crystal; system; functional; remark; ground-state q_Bader(C) [e]; Bader atomic charge q(C) in the core-hole final state, hole charge counted [e]; Bader electron gain ΔN of the adsorbate in response to core ionization (overestimates the transferred charge)
clean Ru(0001) surface; C atom (bonded to H, 2 C and Zr, and to Ru of the surface) of intact adsorbed ZrCp(NMe2)3, at a coverage of 0.99/nm²; r²SCAN on r²SCAN+rVV10 geometries; partly dissociated, with a bond stretched by over 18%; -0.30; -1.13; 0.91